Si3N4 (silicon nitride), Si PKA, β-Si3N4 structure, PKA coordinated by 4 N, 182-atom supercell, 0 K, recoil direction [-0.9 -0.1 1 -0.09], 56° from the direction to a bonded neighbor, impact parameter 1.3 Å with the N atom 3.0 Å ahead by r²SCAN molecular dynamics => largest single-atom E_kin excluding the struck atom, following a recoil of 88.7 eV 5.0 eV
SiH3(OH) adsorbate on the (101) surface of α-cristobalite SiO2 with a single silanol coverage of 4.9 per nm², adsorbed without dissociation, 0.61/nm² by RPBE-D3//r²SCAN+rVV10 (remark: the same calculation in r2SCAN+rVV10 missed its lab check) => ΔE_ads (negative means binding) -0.61 eV
Zr at the Σ7 (321)[-111] symmetric tilt grain boundary in bcc Mo, one solute atom per 0.93 nm² by r2SCAN (remark: only its sign was checked against measurements) => free-surface minus interface segregation energy per solute atom (Rice-Wang, negative = embrittling), with the solute at its as-cleaved surface site 0.01 eV, change in work of separation per unit area (solute left in its as-cleaved position) 0.00 J m⁻²
monoclinic (P21/c) Hf0.5Zr0.5O2 with Al on 3.12% of the cation sites and F on 1.56% of the anion sites, stress-free, one quasi-random Zr16Hf15AlO63F cell by PBEsol (remark: not checked against measurements) => shortest cell edge in the pseudocubic setting 5.109 Å, middle pseudocubic lattice parameter 5.173 Å, longest pseudocubic axis 5.296 Å